Calculated properties

Crystal; Space group; System; Theory; Remark; Result
Ac3P2S; Immm; -; r2SCAN; -; incompressibility 72 GPa
Sc3TiN4; Cmmm, orthorhombic; -; r2SCAN; -; "calculated density 4.59 g/cm^3; E_compound − E_competing phases 3 meV/atom; cohesive energy E_c 6.61 eV per atom; DOS at E_F 0.18 per eV per atom"
antiperovskite Fe3RhN; -; (110) face; r2SCAN; -; surface energy 2.11 J/m^2
Y6UO12; R-3, rhombohedral; -; HSE06; or more; "m_e* (HSE06, lightest direction) 50 m₀; m_e* (HSE06, heaviest direction) 50 m₀"
olivine-type Mg2SiS4; -; -; HSE06; -; E_f -1.26 eV per atom
GdV2O4; I4_1/amd, tetragonal; -; r2SCAN; -; incompressibility 178 GPa
Pt2S3; Pmmn, orthorhombic; -; r2SCAN+rVV10; -; E_f -0.24 eV per atom
Sr2HfO4; P42/ncm; Sn on Hf's site; the study of a defect (r2SCAN, along one configuration coordinate); -; "full width at half-maximum (FWHM) of the defect-related PL band at 300 K 0.68 eV; Huang–Rhys parameter S of the defect center 29.1"